First-principles data

Calculations on TiWV2C4 [#12] with r2SCAN+D3(BJ) yield a volume of 9.4 Å³ per atom. With GGA-PBEsol, we obtain for KSbF6 [#148] (cell parameters taken from KUF6) an elastic stiffness c33 of 7.22 GPa, an elastic stiffness c44 of 5.23 GPa, a polycrystalline Poisson's ratio ν (Hill average) of 0.362, a polycrystalline longitudinal elastic wave velocity vl of 1.739 km s⁻¹, a polycrystalline transverse sound velocity of 0.810 km s⁻¹ and an elastic-constant Debye temperature TD of 105.9 K. Calculations on Nb2SnVS8 [#25] with LDA yield an electronic density of states near the Fermi level (within about 0.4 eV) of 0.588 states/eV per atom and a largest local magnetic moment (spin contribution) of 0.682 μB. With r²SCAN, we obtain for Mg2SiS4 [#164] (uniaxial [11-20] strain of -1%) an electron effective mass of 0.34 mₑ.